Relaxed structures from a DFT study of PF2 adsorbed on Rh(100)

They can include metastable forms and reference structures, such as a clean host or a free molecule. Learned potentials proposed many of the starting structures, and made any amorphous part.

A slab (F2PRh80), relaxed in rev-vdW-DF2 with the first 48 atoms held:
83
Lattice="10.7803 0 0 0 10.7803 0 0 0 22.5" pbc="T T F"
Rh 0 0 6
Rh 2.695 0 6
Rh 5.39 0 6
Rh 8.085 0 6
Rh 0 2.695 6
Rh 2.695 2.695 6
Rh 5.39 2.695 6
Rh 8.085 2.695 6
Rh 0 5.39 6
Rh 2.695 5.39 6
Rh 5.39 5.39 6
Rh 8.085 5.39 6
Rh 0 8.085 6
Rh 2.695 8.085 6
Rh 5.39 8.085 6
Rh 8.085 8.085 6
Rh 1.347 1.347 7.906
Rh 4.043 1.347 7.906
Rh 6.738 1.347 7.906
Rh 9.433 1.347 7.906
Rh 1.347 4.043 7.906
Rh 4.043 4.043 7.906
Rh 6.738 4.043 7.906
Rh 9.433 4.043 7.906
Rh 1.347 6.738 7.906
Rh 4.043 6.738 7.906
Rh 6.738 6.738 7.906
Rh 9.433 6.738 7.906
Rh 1.347 9.433 7.906
Rh 4.043 9.433 7.906
Rh 6.738 9.433 7.906
Rh 9.433 9.433 7.906
Rh 0 0 9.811
Rh 2.695 0 9.811
Rh 5.39 0 9.811
Rh 8.085 0 9.811
Rh 0 2.695 9.811
Rh 2.695 2.695 9.811
Rh 5.39 2.695 9.811
Rh 8.085 2.695 9.811
Rh 0 5.39 9.811
Rh 2.695 5.39 9.811
Rh 5.39 5.39 9.811
Rh 8.085 5.39 9.811
Rh 0 8.085 9.811
Rh 2.695 8.085 9.811
Rh 5.39 8.085 9.811
Rh 8.085 8.085 9.811
Rh 1.348 1.343 11.735
Rh 4.042 1.346 11.73
Rh 9.434 1.346 11.73
Rh 6.738 1.352 11.749
Rh 1.347 4.042 11.728
Rh 4.043 4.039 11.731
Rh 6.738 4.041 11.734
Rh 9.432 4.039 11.731
Rh 1.347 6.739 11.728
Rh 4.043 6.742 11.731
Rh 6.738 6.739 11.734
Rh 9.432 6.742 11.731
Rh 1.348 9.437 11.735
Rh 4.042 9.434 11.73
Rh 6.738 9.428 11.749
Rh 9.434 9.434 11.73
Rh 0.007 0 13.559
Rh 2.688 0 13.559
Rh 0.004 2.697 13.554
Rh 2.691 2.697 13.554
Rh 5.38 2.708 13.557
Rh 8.096 2.708 13.557
Rh -0.001 5.39 13.553
Rh 2.696 5.39 13.553
Rh 5.389 5.39 13.554
Rh 8.086 5.39 13.553
Rh 0.004 8.084 13.554
Rh 2.691 8.084 13.554
Rh 5.38 8.073 13.557
Rh 8.096 8.073 13.557
Rh 5.33 0 13.662
Rh 8.145 0 13.662
P 6.737 0 15.345
F 6.737 1.176 16.424
F 6.737 9.604 16.424

A slab (F2PRh80), relaxed in rev-vdW-DF2 with the first 48 atoms held:
83
Lattice="10.7803 0 0 0 10.7803 0 0 0 22.5" pbc="T T F"
Rh 0 0 6
Rh 2.695 0 6
Rh 5.39 0 6
Rh 8.085 0 6
Rh 0 2.695 6
Rh 2.695 2.695 6
Rh 5.39 2.695 6
Rh 8.085 2.695 6
Rh 0 5.39 6
Rh 2.695 5.39 6
Rh 5.39 5.39 6
Rh 8.085 5.39 6
Rh 0 8.085 6
Rh 2.695 8.085 6
Rh 5.39 8.085 6
Rh 8.085 8.085 6
Rh 1.347 1.347 7.906
Rh 4.043 1.347 7.906
Rh 6.738 1.347 7.906
Rh 9.433 1.347 7.906
Rh 1.347 4.043 7.906
Rh 4.043 4.043 7.906
Rh 6.738 4.043 7.906
Rh 9.433 4.043 7.906
Rh 1.347 6.738 7.906
Rh 4.043 6.738 7.906
Rh 6.738 6.738 7.906
Rh 9.433 6.738 7.906
Rh 1.347 9.433 7.906
Rh 4.043 9.433 7.906
Rh 6.738 9.433 7.906
Rh 9.433 9.433 7.906
Rh 0 0 9.811
Rh 2.695 0 9.811
Rh 5.39 0 9.811
Rh 8.085 0 9.811
Rh 0 2.695 9.811
Rh 2.695 2.695 9.811
Rh 5.39 2.695 9.811
Rh 8.085 2.695 9.811
Rh 0 5.39 9.811
Rh 2.695 5.39 9.811
Rh 5.39 5.39 9.811
Rh 8.085 5.39 9.811
Rh 0 8.085 9.811
Rh 2.695 8.085 9.811
Rh 5.39 8.085 9.811
Rh 8.085 8.085 9.811
Rh 1.336 1.345 11.735
Rh 9.422 1.337 11.746
Rh 4.029 1.361 11.709
Rh 6.736 1.351 11.732
Rh 1.347 4.043 11.728
Rh 6.738 4.043 11.738
Rh 9.43 4.031 11.735
Rh 4.045 4.055 11.735
Rh 1.36 6.74 11.735
Rh 4.054 6.749 11.746
Rh 6.739 6.734 11.731
Rh 9.446 6.724 11.709
Rh 1.347 9.433 11.738
Rh 4.04 9.434 11.732
Rh 6.738 9.433 11.731
Rh 9.436 9.431 11.732
Rh 2.682 0.009 13.548
Rh 5.381 2.708 13.548
Rh 8.094 5.377 13.548
Rh 0.013 8.076 13.548
Rh 5.352 0.039 13.553
Rh 2.695 2.695 13.552
Rh 8.082 2.686 13.563
Rh 10.777 2.692 13.556
Rh 0 5.39 13.552
Rh 2.699 5.394 13.556
Rh 5.393 5.399 13.563
Rh 8.123 8.046 13.552
Rh 2.704 8.088 13.563
Rh 10.771 10.778 13.563
Rh 5.425 8.119 13.671
Rh 8.05 10.747 13.671
P 6.74 9.433 15.077
F 7.559 8.627 16.235
F 5.925 10.238 16.238

A slab (F2PRh80), relaxed in rev-vdW-DF2 with the first 48 atoms held:
83
Lattice="10.7803 0 0 0 10.7803 0 0 0 22.5" pbc="T T F"
Rh 0 0 6
Rh 2.695 0 6
Rh 5.39 0 6
Rh 8.085 0 6
Rh 0 2.695 6
Rh 2.695 2.695 6
Rh 5.39 2.695 6
Rh 8.085 2.695 6
Rh 0 5.39 6
Rh 2.695 5.39 6
Rh 5.39 5.39 6
Rh 8.085 5.39 6
Rh 0 8.085 6
Rh 2.695 8.085 6
Rh 5.39 8.085 6
Rh 8.085 8.085 6
Rh 1.347 1.347 7.906
Rh 4.043 1.347 7.906
Rh 6.738 1.347 7.906
Rh 9.433 1.347 7.906
Rh 1.347 4.043 7.906
Rh 4.043 4.043 7.906
Rh 6.738 4.043 7.906
Rh 9.433 4.043 7.906
Rh 1.347 6.738 7.906
Rh 4.043 6.738 7.906
Rh 6.738 6.738 7.906
Rh 9.433 6.738 7.906
Rh 1.347 9.433 7.906
Rh 4.043 9.433 7.906
Rh 6.738 9.433 7.906
Rh 9.433 9.433 7.906
Rh 0 0 9.811
Rh 2.695 0 9.811
Rh 5.39 0 9.811
Rh 8.085 0 9.811
Rh 0 2.695 9.811
Rh 2.695 2.695 9.811
Rh 5.39 2.695 9.811
Rh 8.085 2.695 9.811
Rh 0 5.39 9.811
Rh 2.695 5.39 9.811
Rh 5.39 5.39 9.811
Rh 8.085 5.39 9.811
Rh 0 8.085 9.811
Rh 2.695 8.085 9.811
Rh 5.39 8.085 9.811
Rh 8.085 8.085 9.811
Rh 1.348 1.347 11.738
Rh 4.039 1.346 11.732
Rh 6.738 1.347 11.73
Rh 9.436 1.349 11.732
Rh 1.359 4.04 11.735
Rh 4.054 4.031 11.746
Rh 6.739 4.046 11.732
Rh 9.446 4.056 11.709
Rh 1.347 6.738 11.728
Rh 4.045 6.726 11.735
Rh 6.738 6.738 11.738
Rh 9.43 6.75 11.735
Rh 1.336 9.435 11.734
Rh 4.029 9.419 11.709
Rh 6.736 9.429 11.732
Rh 9.422 9.444 11.746
Rh 0.013 2.704 13.548
Rh 8.094 5.403 13.548
Rh 5.381 8.072 13.548
Rh 2.682 10.772 13.548
Rh 10.771 0.003 13.563
Rh 2.704 2.692 13.563
Rh 8.124 2.733 13.551
Rh 0 5.39 13.552
Rh 2.699 5.386 13.556
Rh 5.393 5.381 13.563
Rh 2.695 8.085 13.552
Rh 8.083 8.094 13.563
Rh 10.777 8.089 13.556
Rh 5.352 10.742 13.551
Rh 8.051 0.035 13.67
Rh 5.424 2.66 13.67
P 6.737 1.348 15.076
F 5.932 0.531 16.236
F 7.542 2.165 16.236
